Calculated properties

Crystal & Space group & Theory & Valence-band-edge valley splitting calculated with HSE06 [meV] & Rashba contribution to the spin texture at the conduction band edge (HSE06) [%] & Rashba contribution to the spin texture at the valence band edge (HSE06) [%] \\
\hline
nitryl hexafluoroantimonate & Cmmm & HSE06 with spin-orbit coupling & 0.000 & 0.00 & 0.00 \\